First-principles data

formula, case, method, remark, E_ads of the molecule (negative = bound) [eV]
"NH2/NH-terminated amorphous Si3N4 (4.3 NH2/nm², 4.3 NH/nm²)", "(cyclopentadienyl)tris(dimethylamido)hafnium adsorbed on a full inhibitor layer of pivalic acid (bound by tBuCOOH + NH2* → C5H9O2* + NH3; 3.4 per nm²), less one molecule per cell,, surface cell area 1.16 nm²", rev-vdW-DF2//r2SCAN+rVV10, not checked against measurements; one patch of a glass that a learned potential made; the slab has a lower form, -0.77
clean TiN(100), "MoCl5 adsorbed on a full inhibitor layer of 3-hexyne (bound by hexyne → C6H9* + ½ H2; 2.8 per nm²), less one molecule per cell,, surface cell area 1.78 nm²", optB88-vdW//r2SCAN+rVV10, not checked against measurements; its electronic state is in doubt, -4.77